Ga2O3 in the amorphous phase, O atom (neighbours Ga at 1.77 Å (which has 4 O), Ga at 1.78 Å (3 O); 3.28 Å from the defect) at an O vacancy (charge +1; the missing O was bonded to 4 Ga; nearest metals Ga at 1.7 Å, Ga at 2.1 Å, Ga at 2.2 Å, Ga at 2.3 Å and Ga at 3.3 Å); HSE06 on r2SCAN geometries (remark: not checked against measurements; a learned potential made the glass; this form is never the stable one in HSE06); isotropic ¹⁷O hyperfine constant a_iso: -25.3 MHz; principal ¹⁷O HFCC (smallest in magnitude): -15.0 MHz; intermediate-magnitude principal value of the ¹⁷O hyperfine tensor: -16.0 MHz; ¹⁷O HFC tensor principal value of greatest magnitude: -44.8 MHz
In-Zn-O in the amorphous phase (In:Zn at. ratio 1:2), O atom (neighbours Zn at 1.89 Å (which has 2 O), Zn at 1.99 Å (4 O), Zn at 2.06 Å (4 O), In at 2.11 Å (5 O); 2.77 Å from the defect) at an O vacancy holding one H (charge 0; as H on metal; the missing O was bonded to 1 In and 3 Zn; nearest metals Zn at 2.0 Å, Zn at 2.2 Å, Zn at 2.3 Å, In at 2.4 Å and Zn at 2.7 Å); HSE06 on r2SCAN geometries (remark: not checked against measurements; a learned potential made the glass; it may ionize in a larger cell; this form is never the stable one in HSE06); isotropic ¹⁷O hyperfine constant a_iso: -70.5 MHz; principal ¹⁷O HFCC (smallest in magnitude): -55.8 MHz; intermediate-magnitude principal value of the ¹⁷O hyperfine tensor: -56.3 MHz; ¹⁷O HFC tensor principal value of greatest magnitude: -99.3 MHz
In-Zn-O in the amorphous phase (In:Zn at. ratio 1:1), O atom (neighbours Zn at 1.95 Å (which has 4 O), Zn at 1.97 Å (4 O), In at 2.10 Å (6 O), In at 2.38 Å (6 O); 2.36 Å from the defect) at interstitial H (charge 0; as H on metal; nearest metals Zn at 1.7 Å, Zn at 1.8 Å, In at 3.0 Å, In at 3.1 Å and Zn at 3.2 Å); HSE06 on r2SCAN geometries (remark: a learned potential made the glass; the structure isn't a minimum in HSE06; this form is never the stable one in HSE06); isotropic ¹⁷O hyperfine constant a_iso: -31.0 MHz; principal ¹⁷O HFCC (smallest in magnitude): -6.8 MHz; intermediate-magnitude principal value of the ¹⁷O hyperfine tensor: -7.0 MHz; ¹⁷O HFC tensor principal value of greatest magnitude: -79.2 MHz
InGaZnO4 in the amorphous phase, O atom (neighbours Zn at 1.93 Å (which has 4 O), Zn at 1.93 Å (4 O), Ga at 1.97 Å (5 O), In at 2.34 Å (6 O); 2.74 Å from the defect) at interstitial H (charge 0; as H on metal; nearest metals Zn at 1.8 Å, Zn at 2.3 Å, In at 3.2 Å, Ga at 3.2 Å and In at 3.3 Å); LAK on r2SCAN geometries (remark: a learned potential made the glass; the structure isn't a minimum in HSE06; this form is never the stable one in HSE06); isotropic ¹⁷O hyperfine constant a_iso: -16.4 MHz; principal ¹⁷O HFCC (smallest in magnitude): -8.0 MHz; intermediate-magnitude principal value of the ¹⁷O hyperfine tensor: -8.1 MHz; ¹⁷O HFC tensor principal value of greatest magnitude: -33.0 MHz
amorphous In-Ga-Zn oxide (In:Ga:Zn = 1:3:6), O atom (neighbours Ga at 1.89 Å (which has 4 O), Zn at 1.96 Å (4 O), Zn at 2.00 Å (4 O), Zn at 2.14 Å (4 O); 2.67 Å from the defect) at an O vacancy (charge +1; the missing O was bonded to 4 Zn; nearest metals Zn at 1.9 Å, Zn at 2.0 Å, Zn at 2.3 Å, Zn at 2.5 Å and Zn at 2.6 Å); DFT (r2SCAN) (remark: not checked against measurements; a learned potential made the glass; it may ionize in a larger cell; this form is never the stable one in HSE06); isotropic ¹⁷O hyperfine constant a_iso: -59.3 MHz; principal ¹⁷O HFCC (smallest in magnitude): -53.8 MHz; intermediate-magnitude principal value of the ¹⁷O hyperfine tensor: -53.9 MHz; ¹⁷O HFC tensor principal value of greatest magnitude: -70.0 MHz
amorphous In-Ga-Zn oxide (In:Ga:Zn = 3:1:2), O atom (neighbours Zn at 1.96 Å (which has 5 O), In at 2.19 Å (5 O), In at 2.22 Å (6 O), In at 2.41 Å (5 O); 2.69 Å from the defect) at interstitial H (charge 0; as H on metal; nearest metals In at 2.4 Å, Zn at 2.7 Å, Zn at 2.8 Å, Zn at 3.0 Å and In at 3.1 Å); LAK on r2SCAN geometries (remark: a learned potential made the glass; the structure isn't a minimum in HSE06; this form is never the stable one in HSE06); isotropic ¹⁷O hyperfine constant a_iso: -10.8 MHz; principal ¹⁷O HFCC (smallest in magnitude): -1.4 MHz; intermediate-magnitude principal value of the ¹⁷O hyperfine tensor: -1.8 MHz; ¹⁷O HFC tensor principal value of greatest magnitude: -29.2 MHz
a-In–Ga–Zn–O with cation ratio In:Ga:Zn = 2:3:1, O atom (neighbours Ga at 1.83 Å (which has 4 O), Ga at 1.96 Å (4 O), Ga at 2.00 Å (5 O); 2.84 Å from the defect) at an O vacancy (charge +1; the missing O was bonded to 1 In and 2 Ga; nearest metals Ga at 1.9 Å, In at 2.6 Å, Ga at 2.8 Å, In at 3.2 Å and Ga at 3.5 Å); LAK on r2SCAN geometries (remark: not checked against measurements; a learned potential made the glass; it may ionize in a larger cell; this form is never the stable one in HSE06); isotropic ¹⁷O hyperfine constant a_iso: -86.0 MHz; principal ¹⁷O HFCC (smallest in magnitude): -79.0 MHz; intermediate-magnitude principal value of the ¹⁷O hyperfine tensor: -79.0 MHz; ¹⁷O HFC tensor principal value of greatest magnitude: -101 MHz
Ga-Zn-O in the amorphous phase (Ga:Zn at. ratio 5:1), O atom (neighbours Ga at 1.83 Å (which has 4 O), Ga at 1.88 Å (4 O), Ga at 1.94 Å (3 O); 2.7 Å from the defect) at an O vacancy (charge +1; the missing O was bonded to 3 Ga; nearest metals Ga at 1.8 Å, Ga at 1.9 Å, Ga at 2.9 Å, Zn at 3.7 Å and Ga at 3.7 Å); LAK on r2SCAN geometries (remark: not checked against measurements; a learned potential made the glass; this form is never the stable one in HSE06); isotropic ¹⁷O hyperfine constant a_iso: -93.0 MHz; principal ¹⁷O HFCC (smallest in magnitude): -84.0 MHz; intermediate-magnitude principal value of the ¹⁷O hyperfine tensor: -84.0 MHz; ¹⁷O HFC tensor principal value of greatest magnitude: -110 MHz
a-In–Ga–Zn–O with cation ratio In:Ga:Zn = 3:2:1, O atom (neighbours Ga at 1.80 Å (which has 3 O), In at 2.13 Å (6 O), In at 2.61 Å (6 O); 3.09 Å from the defect) at an O vacancy (charge +1; the missing O was bonded to 2 In and 2 Ga; nearest metals Ga at 1.8 Å, Ga at 1.9 Å, In at 2.2 Å, In at 2.4 Å and Ga at 3.5 Å); HSE06 on r2SCAN geometries (remark: not checked against measurements; a learned potential made the glass; this form is never the stable one in HSE06); isotropic ¹⁷O hyperfine constant a_iso: -46.8 MHz; principal ¹⁷O HFCC (smallest in magnitude): -32.9 MHz; intermediate-magnitude principal value of the ¹⁷O hyperfine tensor: -33.5 MHz; ¹⁷O HFC tensor principal value of greatest magnitude: -74.0 MHz
Ga-Zn-O in the amorphous phase (Ga:Zn at. ratio 1:2), O atom (neighbours Ga at 1.83 Å (which has 3 O), Zn at 1.95 Å (4 O), Zn at 2.01 Å (4 O); 3.25 Å from the defect) at an O vacancy (charge +1; the missing O was bonded to 1 Ga and 3 Zn; nearest metals Ga at 1.7 Å, Zn at 1.8 Å, Zn at 2.6 Å, Zn at 2.6 Å and Zn at 3.5 Å); HSE06 on r2SCAN geometries (remark: not checked against measurements; a learned potential made the glass; this form is never the stable one in HSE06); isotropic ¹⁷O hyperfine constant a_iso: -43.6 MHz; principal ¹⁷O HFCC (smallest in magnitude): -30.9 MHz; intermediate-magnitude principal value of the ¹⁷O hyperfine tensor: -31.6 MHz; ¹⁷O HFC tensor principal value of greatest magnitude: -68.2 MHz
In-Ga-O in the amorphous phase (In:Ga at. ratio 1:5), O atom (neighbours Ga at 1.84 Å (which has 4 O), Ga at 1.86 Å (4 O), In at 2.13 Å (5 O); 5.37 Å from the defect) at an O vacancy holding one H (charge 0; as H on metal; the missing O was bonded to 3 Ga; nearest metals Ga at 1.7 Å, Ga at 1.8 Å, Ga at 2.2 Å, Ga at 3.4 Å and Ga at 3.5 Å); DFT (r2SCAN) (remark: not checked against measurements; a learned potential made the glass; it may ionize in a larger cell; this form is never the stable one in HSE06); isotropic ¹⁷O hyperfine constant a_iso: -122 MHz; principal ¹⁷O HFCC (smallest in magnitude): -114 MHz; intermediate-magnitude principal value of the ¹⁷O hyperfine tensor: -114 MHz; ¹⁷O HFC tensor principal value of greatest magnitude: -139 MHz
In-Zn-O in the amorphous phase (In:Zn at. ratio 1:5), O atom (neighbours Zn at 1.95 Å (which has 4 O), Zn at 1.98 Å (4 O), Zn at 2.03 Å (4 O), Zn at 2.06 Å (4 O); H at 2.18 Å; 2.18 Å from the defect) at interstitial H (charge 0; as H on metal; nearest metals Zn at 1.7 Å, Zn at 1.7 Å, Zn at 2.6 Å, Zn at 2.8 Å and Zn at 2.9 Å); HSE06 on r2SCAN geometries (remark: a learned potential made the glass; this form is never the stable one in HSE06); isotropic ¹⁷O hyperfine constant a_iso: -43.0 MHz; principal ¹⁷O HFCC (smallest in magnitude): -20.3 MHz; intermediate-magnitude principal value of the ¹⁷O hyperfine tensor: -20.7 MHz; ¹⁷O HFC tensor principal value of greatest magnitude: -88.1 MHz
a-In–Ga–Zn–O with cation ratio In:Ga:Zn = 2:1:1, O atom (neighbours Zn at 2.07 Å (which has 4 O), In at 2.10 Å (5 O), In at 2.11 Å (5 O), In at 2.40 Å (6 O); 3.09 Å from the defect) at an O vacancy (charge +1; the missing O was bonded to 3 In and 1 Zn; nearest metals In at 2.1 Å, Zn at 2.2 Å, In at 2.2 Å, In at 2.6 Å and Ga at 3.3 Å); LAK on r2SCAN geometries (remark: not checked against measurements; a learned potential made the glass; it may ionize in a larger cell; this form is never the stable one in HSE06); isotropic ¹⁷O hyperfine constant a_iso: -56.8 MHz; principal ¹⁷O HFCC (smallest in magnitude): -49.1 MHz; intermediate-magnitude principal value of the ¹⁷O hyperfine tensor: -49.3 MHz; ¹⁷O HFC tensor principal value of greatest magnitude: -72.1 MHz
a-In–Ga–Zn–O with cation ratio In:Ga:Zn = 1:1:2, O atom (neighbours Zn at 1.90 Å (which has 4 O), Zn at 1.94 Å (4 O), Zn at 2.06 Å (4 O), In at 2.28 Å (4 O); 3.19 Å from the defect) at an O vacancy holding one H (charge 0; as H on metal; the missing O was bonded to 1 In and 2 Zn; nearest metals In at 1.6 Å, Zn at 2.2 Å, Zn at 2.4 Å, Zn at 3.1 Å and Ga at 3.4 Å); LAK on r2SCAN geometries (remark: not checked against measurements; a learned potential made the glass; it may ionize in a larger cell; this form is never the stable one in HSE06); isotropic ¹⁷O hyperfine constant a_iso: -63.9 MHz; principal ¹⁷O HFCC (smallest in magnitude): -49.7 MHz; intermediate-magnitude principal value of the ¹⁷O hyperfine tensor: -49.8 MHz; ¹⁷O HFC tensor principal value of greatest magnitude: -92.0 MHz
amorphous In-Ga-Zn oxide (In:Ga:Zn = 4:2:3), O atom (neighbours Ga at 1.87 Å (which has 3 O), Zn at 2.08 Å (5 O), In at 2.12 Å (6 O), In at 2.28 Å (6 O); 3.2 Å from the defect) at an O vacancy (charge +1; the missing O was bonded to 1 In, 1 Ga and 1 Zn; nearest metals Ga at 1.9 Å, Zn at 2.4 Å, In at 2.5 Å, Zn at 2.9 Å and In at 3.5 Å); LAK on r2SCAN geometries (remark: not checked against measurements; a learned potential made the glass; it may ionize in a larger cell; this form is never the stable one in HSE06); isotropic ¹⁷O hyperfine constant a_iso: -52.1 MHz; principal ¹⁷O HFCC (smallest in magnitude): -44.0 MHz; intermediate-magnitude principal value of the ¹⁷O hyperfine tensor: -44.2 MHz; ¹⁷O HFC tensor principal value of greatest magnitude: -68.2 MHz
a-In–Ga–Zn–O with cation ratio In:Ga:Zn = 4:1:1, O atom (neighbours In at 2.12 Å (which has 5 O), In at 2.20 Å (5 O), In at 2.20 Å (6 O), In at 2.22 Å (6 O); 3.11 Å from the defect) at an O vacancy (charge +1; the missing O was bonded to 4 In; nearest metals In at 2.2 Å, In at 2.3 Å, In at 2.5 Å, In at 2.7 Å and Ga at 3.3 Å); DFT (r2SCAN) (remark: not checked against measurements; a learned potential made the glass; it may ionize in a larger cell; this form is never the stable one in HSE06); isotropic ¹⁷O hyperfine constant a_iso: -76.0 MHz; principal ¹⁷O HFCC (smallest in magnitude): -66.0 MHz; intermediate-magnitude principal value of the ¹⁷O hyperfine tensor: -66.0 MHz; ¹⁷O HFC tensor principal value of greatest magnitude: -96.0 MHz
Ga-Zn-O in the amorphous phase (Ga:Zn at. ratio 2:1), O atom (neighbours Ga at 1.87 Å (which has 3 O), Ga at 1.87 Å (4 O), Ga at 1.93 Å (4 O); 3.18 Å from the defect) at an O vacancy (charge +1; the missing O was bonded to 2 Ga and 1 Zn; nearest metals Zn at 1.9 Å, Ga at 1.9 Å, Ga at 2.5 Å, Ga at 3.1 Å and Ga at 3.2 Å); DFT (r2SCAN) (remark: not checked against measurements; a learned potential made the glass; this form is never the stable one in HSE06); isotropic ¹⁷O hyperfine constant a_iso: -69.3 MHz; principal ¹⁷O HFCC (smallest in magnitude): -58.8 MHz; intermediate-magnitude principal value of the ¹⁷O hyperfine tensor: -59.5 MHz; ¹⁷O HFC tensor principal value of greatest magnitude: -89.4 MHz
amorphous Ga-Zn oxide (Ga:Zn = 1:1), O atom (neighbours Ga at 1.83 Å (which has 4 O), Ga at 1.94 Å (4 O), Zn at 2.05 Å (4 O); 2.64 Å from the defect) at an O vacancy (charge +1; the missing O was bonded to 2 Ga and 1 Zn; nearest metals Ga at 1.6 Å, Ga at 1.8 Å, Zn at 2.5 Å, Ga at 3.0 Å and Zn at 3.3 Å); DFT (r2SCAN) (remark: not checked against measurements; a learned potential made the glass; this form is never the stable one in HSE06); isotropic ¹⁷O hyperfine constant a_iso: -91.0 MHz; principal ¹⁷O HFCC (smallest in magnitude): -68.0 MHz; intermediate-magnitude principal value of the ¹⁷O hyperfine tensor: -69.0 MHz; ¹⁷O HFC tensor principal value of greatest magnitude: -137 MHz
In-Ga-O in the amorphous phase (In:Ga at. ratio 1:2), O atom (neighbours Ga at 1.87 Å (which has 4 O), Ga at 1.91 Å (4 O), Ga at 1.98 Å (4 O); H at 2.28 Å; 2.28 Å from the defect) at interstitial H (charge 0; as H on metal; nearest metals Ga at 2.1 Å, Ga at 2.5 Å, In at 2.5 Å, Ga at 2.6 Å and Ga at 3.1 Å); LAK on r2SCAN geometries (remark: a learned potential made the glass; this form is never the stable one in HSE06); isotropic ¹⁷O hyperfine constant a_iso: -37.5 MHz; principal ¹⁷O HFCC (smallest in magnitude): -24.9 MHz; intermediate-magnitude principal value of the ¹⁷O hyperfine tensor: -25.2 MHz; ¹⁷O HFC tensor principal value of greatest magnitude: -62.4 MHz
Ga-Zn-O in the amorphous phase (Ga:Zn at. ratio 1:5), O atom (neighbours Ga at 1.82 Å (which has 4 O), Ga at 1.89 Å (3 O), Zn at 2.22 Å (4 O), Zn at 2.35 Å (4 O); 3.77 Å from the defect) at an O vacancy holding one H (charge 0; as H on metal; the missing O was bonded to 2 Ga and 1 Zn; nearest metals Ga at 1.9 Å, Ga at 2.0 Å, Ga at 2.5 Å, Zn at 2.5 Å and Zn at 3.1 Å); HSE06 on r2SCAN geometries (remark: not checked against measurements; a learned potential made the glass; this form is never the stable one in HSE06); isotropic ¹⁷O hyperfine constant a_iso: -19.9 MHz; principal ¹⁷O HFCC (smallest in magnitude): -7.2 MHz; intermediate-magnitude principal value of the ¹⁷O hyperfine tensor: -7.4 MHz; ¹⁷O HFC tensor principal value of greatest magnitude: -45.2 MHz
In-Zn-O in the amorphous phase (In:Zn at. ratio 2:1), O atom (neighbours In at 2.10 Å (which has 6 O), In at 2.18 Å (6 O), In at 2.23 Å (6 O); 2.8 Å from the defect) at an O vacancy (charge +1; the missing O was bonded to 3 In; nearest metals In at 2.0 Å, In at 2.1 Å, In at 2.9 Å, In at 3.2 Å and In at 3.7 Å); LAK on r2SCAN geometries (remark: not checked against measurements; a learned potential made the glass; it may ionize in a larger cell; this form is never the stable one in HSE06); isotropic ¹⁷O hyperfine constant a_iso: -67.3 MHz; principal ¹⁷O HFCC (smallest in magnitude): -60.4 MHz; intermediate-magnitude principal value of the ¹⁷O hyperfine tensor: -60.7 MHz; ¹⁷O HFC tensor principal value of greatest magnitude: -80.6 MHz
a-In–Ga–Zn–O with cation ratio In:Ga:Zn = 1:3:2, O atom (neighbours Ga at 1.83 Å (which has 3 O), Ga at 1.87 Å (4 O), Zn at 1.99 Å (4 O); 2.79 Å from the defect) at an O vacancy (charge +1; the missing O was bonded to 3 Ga; nearest metals Ga at 1.7 Å, Ga at 1.7 Å, Zn at 3.1 Å, Ga at 3.3 Å and Zn at 3.3 Å); LAK on r2SCAN geometries (remark: not checked against measurements; a learned potential made the glass; this form is never the stable one in HSE06); isotropic ¹⁷O hyperfine constant a_iso: -32.5 MHz; principal ¹⁷O HFCC (smallest in magnitude): -21.9 MHz; intermediate-magnitude principal value of the ¹⁷O hyperfine tensor: -22.2 MHz; ¹⁷O HFC tensor principal value of greatest magnitude: -53.5 MHz
a-In–Ga–Zn–O with cation ratio In:Ga:Zn = 5:1:6, O atom (neighbours Zn at 2.03 Å (which has 4 O), In at 2.14 Å (3 O), In at 2.17 Å (5 O), In at 2.21 Å (6 O); 3.26 Å from the defect) at an O vacancy holding one H (charge 0; as H on metal; the missing O was bonded to 2 In and 2 Zn; nearest metals In at 2.0 Å, Zn at 2.0 Å, In at 2.2 Å, Zn at 2.7 Å and Ga at 3.6 Å); HSE06 on r2SCAN geometries (remark: not checked against measurements; a learned potential made the glass; this form is never the stable one in HSE06); isotropic ¹⁷O hyperfine constant a_iso: -45.5 MHz; principal ¹⁷O HFCC (smallest in magnitude): -36.5 MHz; intermediate-magnitude principal value of the ¹⁷O hyperfine tensor: -36.7 MHz; ¹⁷O HFC tensor principal value of greatest magnitude: -63.1 MHz
a-In–Ga–Zn–O with cation ratio In:Ga:Zn = 1:2:1, O atom (neighbours Ga at 1.85 Å (which has 4 O), In at 2.03 Å (4 O), In at 2.13 Å (5 O); 5.2 Å from the defect) at an O vacancy holding one H (charge 0; as H on metal; the missing O was bonded to 1 In and 2 Ga; nearest metals Ga at 1.9 Å, In at 2.1 Å, Ga at 2.6 Å, Zn at 2.7 Å and In at 3.3 Å); LAK on r2SCAN geometries (remark: not checked against measurements; a learned potential made the glass; this form is never the stable one in HSE06); isotropic ¹⁷O hyperfine constant a_iso: -25.6 MHz; principal ¹⁷O HFCC (smallest in magnitude): -17.3 MHz; intermediate-magnitude principal value of the ¹⁷O hyperfine tensor: -17.6 MHz; ¹⁷O HFC tensor principal value of greatest magnitude: -42.0 MHz